Simulation summary

CaTiPb2O6 (P4mm) (+1.5% biaxial strain in the (001) plane) was studied in r2SCAN meta-GGA, where its average volume per atom equals 14.0 Å³/atom.

Within r2SCAN+D3(BJ), Cu4HfZrSe6 (Pm) (+1.6% uniaxial strain along [010]) is found to have an average volume per atom of 21.5 Å³/atom.

Within GW (G0W0 from HSE06), AlGa<sub>4</sub>Sb<sub>2</sub>As<sub>3</sub> (Imm2) is found to have a calculated minimum direct energy gap of 1.345 eV.

Within r2SCAN meta-GGA, Ni<sub>3</sub>CoV<sub>4</sub>Si<sub>4</sub> (Pmm2) (under 4 GPa) is found to have a calculated energy gap of 0.00 eV.